Computed values

| Crystal | Case | Method | Remark | Initial-state In 1s binding-energy shift (relative to its element's mean in the defect-free film) [eV] | Initial-state In 1s binding-energy shift (relative to the same atom without the defect) [eV] |
|---|---|---|---|---|---|
| amorphous 3:1:1 indium-gallium-zinc oxide | In atom (with a share of the trapped electrons; neighbours O at 2.15, 2.18, 2.21, 2.22 and 2.25 Å; nearest metal In at 2.89 Å; 2.55 Å from the defect) at interstitial H (charge -1; as a hydroxyl; nearest metals Zn at 2.3 Å, Zn at 2.5 Å, In at 2.5 Å, In at 2.8 Å and Ga at 3.0 Å) | DFT-r2SCAN | not checked against measurements; a learned potential made the glass; metals trap two of the electrons, and in HSE06 such forms are almost never as stable as charge +1; includes a lasting rearrangement of the glass; without the cell's charged background, about 0.2 eV higher per unit of positive charge; with the core hole its sign may differ | 0.47 | 0.45 |
| a-InGaZnO₄ (cooling rate 270 K/ps) | In atom (bonded to 5 O; to 6 O without the defect; 2.29 Å from the defect) at an O vacancy (charge 0; the missing O was bonded to 2 In and 1 Zn; nearest metals Zn at 1.7 Å, In at 1.8 Å, In at 2.3 Å, Ga at 3.2 Å and Ga at 3.2 Å) | DFT-r2SCAN | not checked against measurements; a learned potential made the glass; with the core hole its sign may differ | -0.15 | 0.51 |
| amorphous InGaO_x (In/Ga = 2/1) | In atom (bonded to 6 O; 2.57 Å from the defect) at interstitial H (charge -1; as a hydroxyl; nearest metals Ga at 2.4 Å, In at 2.6 Å, In at 2.6 Å, Ga at 2.8 Å and In at 2.9 Å) | DFT-r2SCAN | not checked against measurements; a learned potential made the glass; metals trap two of the electrons, and in HSE06 such forms are almost never as stable as charge +1; without the cell's charged background, about 0.2 eV higher per unit of positive charge; with the core hole its sign may differ | -0.42 | -0.27 |
| amorphous 2:1:1 indium-gallium-zinc oxide | In atom (bonded to 5 O; 2.87 Å from the defect) at an O vacancy (charge +2; the missing O was bonded to 3 In and 1 Zn; nearest metals Zn at 2.1 Å, In at 2.2 Å, In at 2.8 Å, In at 2.9 Å and Ga at 3.1 Å) | DFT-r2SCAN | not checked against measurements; a learned potential made the glass; includes a lasting rearrangement of the glass; without the cell's charged background, about 0.2 eV higher per unit of positive charge; with the core hole its sign may differ | 0.30 | 0.15 |